Simulation summary

Calculations on a H interstitial adjacent to a B vacancy defect in zinc-blende BN (charge 0, spin 1, about C3v symmetry) with r2SCAN on HSE06 geometries (remark: such values missed their lab check; not corrected for spin contamination) yield a zero-field splitting D (spin-spin part only) of 3724 MHz and a size of the zero-field splitting E (spin-spin part only) of 0.00 MHz.